Computed values

When tetragonal Ta5Si3 (at 300 K) is calculated with r2SCAN meta-GGA, the heat-carrier mean free path (median) is 90 nm, the median group velocity of heat-carrying phonons is 2.9 km/s and the median relaxation time τ of the heat carriers is 28 ps.
When VCuK2S4 (space group Fddd, No. 70) is calculated with HSE06 hybrid DFT, the optical permittivity ε_opt is 4.54, the real part of the refractive index is 2.13, the birefringence magnitude is 0.417, the electronic zero-frequency reflectivity R(0) is 0.130 and the α_e is 24.7 Å³ per formula unit.
When PbAs2O6 (space group P-31m, No. 162) (at 300 K) is calculated with r2SCAN meta-GGA, the κ_L,a is 10 W/m-K, the lattice contribution to the b-axis thermal conductivity is 10 W/m-K and the LTC along the c-axis is 3.4 W/m-K.
We ran r2SCAN meta-GGA on SmPS4 (space group I41/acd) (at 300 K) and found that its upper cut-off frequency enclosing 50% of the integrated spectral thermal conductivity κ(ω) for 100 nm grains is 37 cm^-1 and its upper cut-off frequency enclosing 90% of the integrated spectral thermal conductivity κ(ω) for 100 nm grains is 81 cm^-1.
When YMn2Ge2 (space group I4/mmm) is calculated with r2SCAN meta-GGA, the frequency of the highest phonon mode is 280 cm^-1, the first moment of the normalized phonon density of states is 166 cm^-1, the Debye temp. (from avg. phonon frequency) is 319 K, the largest frequency gap in the phonon band structure is 0 cm^-1, the ZPE is 30.9 meV atom⁻¹ and the specific heat c_v at 298 K is 0.341 J/g·K.
When CsErSiS4 (space group P212121) (at 600 K) is calculated with r2SCAN+rVV10, the median group velocity of heat-carrying phonons along the direction of lowest thermal conductivity is 1.3 km/s and the median lifetime of heat-carrying phonons along the direction of lowest thermal conductivity is 6.5 ps.
We ran r2SCAN+rVV10 on CrSe2 (space group R3m, No. 160) and found that its frequency of the highest phonon mode is 337 cm^-1, its first moment of the normalized phonon density of states is 188 cm^-1, its Debye temp. (from avg. phonon frequency) is 362 K, its largest frequency gap in the phonon band structure is 67 cm^-1, its ZPE is 35.1 meV atom⁻¹ and its specific heat c_v at 298 K is 0.329 J/g·K.
When AlScBa2S5 (space group Cmc21, No. 36) is calculated with r2SCAN+rVV10, the square root of the per-axis mean-square displacement (MSD) of Ba at 0 K is 0.040 angstrom, the square root of the per-axis mean-square displacement (MSD) of Sc at 0 K is 0.047 angstrom, the square root of the per-axis mean-square displacement (MSD) of Al at 0 K is 0.053 angstrom and the square root of the per-axis mean-square displacement (MSD) of S at 0 K is 0.053 angstrom.